First-principles data

With r²SCAN, we obtain for CrMn₂NSn (#123) an electrons per atom (filled shells, Sn 5p) of 3.3, a band centre from the Fermi level (filled shells, Sn 5p) of -3.55 eV, an electrons per atom (filled shells, N 2p) of 4.4 and a band centre from the Fermi level (filled shells, N 2p) of -5.70 eV.